Simulation summary

Crystal & Space group & Method & Result \\
\hline
Mg-Au-Hg compound Mg4AuHg & Pmc21 & r2SCAN & phonon-limited resistivity at 300 K along the best direction 7.84 μΩ cm \\
vanadium aluminum carbide MAX phase & - & r2SCAN & phonon-limited resistivity at 300 K along the best direction 13.79 μΩ cm \\
La4P3S & Cmmm & r2SCAN & phonon-limited resistivity at 300 K along the best direction 22.27 μΩ cm \\
titanium gallium nitride Ti3GaN & Cmcm & r2SCAN & phonon-limited resistivity at 300 K along the best direction 15.63 μΩ cm \\
Cu3BS4 & I-42m & PBEsol & phonon-limited resistivity at 300 K along the best direction 24.25 μΩ cm; ratio of the highest to the lowest resistivity by direction 1.39; phonon-limited resistivity at 77 K by Ziman's formula 4.08 μΩ cm; rise of the phonon-limited resistivity with temperature at 300 K 0.399 % per K; Drude lifetime of the electrons at 300 K 17.4 fs; plasma energy in PBEsol 3.07 eV \\
platinum rhodium germanide Pt2RhGe & Fmmm & PBEsol & phonon-limited resistivity at 300 K along the best direction 44.74 μΩ cm; ratio of the highest to the lowest resistivity by direction 1.50; phonon-limited resistivity at 77 K by Ziman's formula 9.64 μΩ cm; rise of the phonon-limited resistivity with temperature at 300 K 0.353 % per K; Drude lifetime of the electrons at 300 K 9.5 fs; plasma energy in PBEsol 3.11 eV \\
yttrium magnesium sulfide Y2MgS3 & P-3m1 & PBEsol & phonon-limited resistivity at 300 K along the best direction 27.47 μΩ cm; ratio of the highest to the lowest resistivity by direction 9.53; phonon-limited resistivity at 77 K by Ziman's formula 6.05 μΩ cm; rise of the phonon-limited resistivity with temperature at 300 K 0.365 % per K; Drude lifetime of the electrons at 300 K 9.9 fs; plasma energy in PBEsol 3.55 eV \\
CrB-type YGe & - & r2SCAN & phonon-limited resistivity at 300 K along the best direction 13.93 μΩ cm \\